{"formula": "BiSbTe3", "sg": "P2/m", "case": "Nb on Bi's site, an ordered alloy", "xc": "r2SCAN+rVV10", "distance from the Nb atom to its nearest neighbour, Te (charge +2) [Å]": 2.80, "displacement of the Nb atom from the lattice site (charge +2) [Å]": 0.18, "distance from the Nb atom to its nearest neighbour, Te (charge +1) [Å]": 2.81, "displacement of the Nb atom from the lattice site (charge +1) [Å]": 0.18, "distance from the Nb atom to its nearest neighbour, Te (charge 0) [Å]": 2.84, "displacement of the Nb atom from the lattice site (charge 0) [Å]": 0.17}